crystal	space group	case	method	substitutional energy [eV]
Mo2GaC MAX phase	P6_3/mmc	point defect Cr_Ga, sublattice concentration 1/8	r²SCAN	1.2
orthorhombic NaHgPO4	Cmcm	point defect As_O (site 2 of 2), sublattice concentration 1/16	SevenNet-l3i5 (machine-learned potential)	4.2
tetragonal Y2Pd9Te	P4/mmm	point defect Bi_Y, sublattice concentration 1/4	r²SCAN	2.7
SrMg2I6	-	point defect Cl_I (next to 2 Mg and 1 Sr) in a sheet, sublattice concentration 1/18	PET-OMAD-S (machine-learned potential)	-0.9